DFT results

AlBN2 (P3m1, #156) (at 4 GPa) was studied in GW (G₀W₀@PBE), where its theoretical smallest direct gap equals 6.791 eV.

ZrPtS4 (P2/m, #10) was studied in GW (G₀W₀@PBE), where its theoretical smallest direct gap equals 1.378 eV.